First-principles data

Within HSE06, an isolated sheet of PbO (P63mc) (2-layer slab) is found to have a theoretical E_g of 2.85 eV. As measured, bulk PbO (α, P4/nmm) has a band gap of 1.96 eV (direct).